| Compound | Symmetry | Case | Theory | Result |
|---|---|---|---|---|
| monoclinic yttrium niobium oxide (YNb3O9) | P21/m | (11-1) slab | r2SCAN | γ_surf 1.0 J/m2 |
| rhombohedral InSiS3 | R-3 | - | HSE06+D3 | calculated band gap Eg 2.3 eV |
| monoclinic VSiO3 | C2/c | - | r²SCAN, quasi-harmonic to first order | direction-averaged linear expansion coefficient αL(300 K) computed with the r2SCAN functional 5.5 ppm/K; average linear thermal expansion coefficient from 300 to 1000 K calculated with r2SCAN 6.9 ppm/K; r2SCAN-calculated mean Grüneisen constant at 300 K 0.89; r2SCAN thermal pressure coefficient at 300 K 2.33 MPa/K |
| triclinic sodium nickel oxide (Na4NiO4) | P-1 | - | r²SCAN+U | net magnetic moment μ 0.0 μ_B/atom |